Simulation summary

According to HSE06-D3(BJ)//r²SCAN+rVV10 with a CCSD(T) cluster correction, the etch step (*O)3Si(CH3) + H2O(g) → (*O)3Si(OH) + CH4(g) (H2O replacing CH3) on α-cristobalite SiO2(101) with 4.9 single silanols per nm² (1.63 nm² cell) (remark: r2SCAN+rVV10 missed its lab check on barriers) has an energy barrier from the adsorbed reactants to the transition state of 2.62 eV, a relative TS energy (separated reactants = 0) of 1.91 eV and a reverse barrier height measured from the adsorbed product state of 3.23 eV. According to HSE06-D3(BJ)//r²SCAN+rVV10, the reaction C4H9S* + H2O → BuSH + OH* at a full inhibitor layer of butanethiol (bound by BuSH + OH* → C4H9S* + H2O; 3.3 per nm²) on OH-terminated amorphous HfO2 (6.7 OH nm⁻²) (1.19 nm² supercell) (remark: r2SCAN+rVV10 missed its lab check on layers' densities and losses; from a constrained structure, not a true saddle; one patch of a glass that a learned potential made) has an E_a from the adsorbed state of 0.89 eV and an E_TS − E(separated reactants) of 0.34 eV. At the rev-vdW-DF2//r²SCAN+rVV10 level, the reaction SiHCl3(g) → SiHCl2* + Cl* (dissociative adsorption) at two neighbouring rebonded atoms at a step's foot (bare Ge and bare Ge) on otherwise H-covered Si(001)-2×1 with rebonded SB steps (4.73 nm² cell) (remark: r2SCAN+rVV10 missed its lab check on barriers) shows an activation barrier from the adsorbed state of 0.10 eV, a saddle-point energy relative to the separated reactants of -0.32 eV, a reverse activation barrier E_a(rev) of 1.44 eV and an overall activation energy, largest rise from any state to a later one of 0.10 eV. According to rev-vdW-DF2//r²SCAN+rVV10, the reaction WOCl4 → WOCl3* + Cl* at a full inhibitor layer of butanethiol (bound by BuSH → C4H9* + S* + ½ H2; 2.7 per nm²) on W (110), bare (1.48 nm² supercell) (remark: not checked against measurements; an unconfirmed saddle; the adsorbed precursor is ionized, so this holds only at about one per cell; the inhibitors move aside, over an unknown barrier; the top may be a constrained point on the way into the layer) has an E_a from the adsorbed state of 0.63 eV.